Calculated properties

Q: What does binary-encounter-Bethe (BEB) theory on G0W0 levels//ωB97X-D3(BJ) give for gaseous AsH3 (name: arsine) (remark: not checked against measurements)?
A: The electron-impact total ionization cross section (TICS) at 100 eV is 4.96 Å², the electron-impact total ionization cross section (TICS) at 200 eV is 3.61 Å², the electron-impact total ionization cross section (TICS) at 500 eV is 1.98 Å² and the electron-impact total ionization cross section (TICS) at 1000 eV is 1.16 Å².

Q: What does binary-encounter-Bethe (BEB) theory on Hartree-Fock orbitals with an ωB97M-V threshold give for gaseous YCl3(thf) (name: trichloro(tetrahydrofuran)yttrium) (remark: not checked against measurements)?
A: The electron-impact total ionization cross section (TICS) at 100 eV is 22.9 Å², the electron-impact total ionization cross section (TICS) at 200 eV is 18.2 Å², the electron-impact total ionization cross section (TICS) at 500 eV is 10.7 Å² and the electron-impact total ionization cross section (TICS) at 1000 eV is 6.46 Å².

Task: estimate the binary-encounter-Bethe (BEB) theory on G0W0 levels//ωB97X-D3(BJ) result for gaseous TiCl2Br2 (name: dibromodichlorotitanium) (remark: not checked against measurements).
Answer: electron-impact total ionization cross section (TICS) at 100 eV 17.3 Å², electron-impact total ionization cross section (TICS) at 200 eV 13.3 Å², electron-impact total ionization cross section (TICS) at 500 eV 7.61 Å² and electron-impact total ionization cross section (TICS) at 1000 eV 4.56 Å²

Q: What does binary-encounter-Bethe (BEB) theory on G0W0 levels//ωB97X-D3(BJ) give for gaseous BiBr3 (name: bismuth tribromide) (remark: not checked against measurements)?
A: The electron-impact total ionization cross section (TICS) at 100 eV is 16.2 Å², the electron-impact total ionization cross section (TICS) at 200 eV is 11.9 Å², the electron-impact total ionization cross section (TICS) at 500 eV is 6.53 Å² and the electron-impact total ionization cross section (TICS) at 1000 eV is 3.85 Å².

Q: What does binary-encounter-Bethe (BEB) theory on G0W0 levels//ωB97X-D3(BJ) give for gaseous IrO2Cl2 (name: dichlorodioxoiridium) (remark: not checked against measurements)?
A: The electron-impact total ionization cross section (TICS) at 100 eV is 14.2 Å², the electron-impact total ionization cross section (TICS) at 200 eV is 11.7 Å², the electron-impact total ionization cross section (TICS) at 500 eV is 7.06 Å² and the electron-impact total ionization cross section (TICS) at 1000 eV is 4.33 Å².